First-principles data

Zr$_3$Si$_2$S (#59) by r2SCAN => formation enthalpy -1.21 eV atom⁻¹
Ni$_{29}$Al$_5$P$_5$ (001) surface (#47) by RPBE => ΔE_N (RPBE) -0.47 eV